DFT results

The intrinsic stacking fault on (111) in indium phosphide in F$\bar{4}$3m, #216 was studied in HSE06 on r2SCAN geometries, where its fault energy equals 17.3 mJ/m².